Computed values

Q: What does DFT-r2SCAN give for Ba$_3$Ta$_4$O$_{12}$ (space group Im$\bar{3}$m)?
A: The mass that the first step takes up as Cu is 4.5 %.